Simulation summary

According to DFT-HSE06, a Hf atom occupying a La lattice site in LaAg2Al3 (space group P6/mmm, No. 191) (1 out of 9) has a density of states within about 0.4 eV of the Fermi level of 0.242 states/eV per atom.

At the DFT-r2SCAN level, a vanadium atom occupying a Si lattice site in fluorite-type nickel disilicide (V doping level: 6.25%) shows a density of states within about 0.4 eV of the Fermi level of 0.373 states/eV per atom.